First-principles data

cubic SnTe, -3% equibiaxial strain in (001) by SevenNet-0 (machine-learned potential) (remark: without LO-TO splitting) -> top zone-centre optical mode 58 cm^-1; vs lab value: unstrained SnTe (rock salt, Fm-3m): zone-centre TO phonon 3.2 meV (4 K)
Cd₂SeTe (P3m1, no. 156), +1.5% equibiaxial strain in (0001) by PET-OMat-S (machine-learned potential) (remark: without LO-TO splitting) -> top zone-centre optical mode 161 cm^-1
AuLiS (P6₃/mmc, no. 194) by DFT-PBEsol (remark: without LO-TO splitting) -> top zone-centre optical mode 235 cm^-1
Ga₂La (P6/mmm, no. 191), +0.75% equibiaxial strain in (0001) by PET-OMat-S (machine-learned potential) (remark: without LO-TO splitting) -> top zone-centre optical mode 226 cm^-1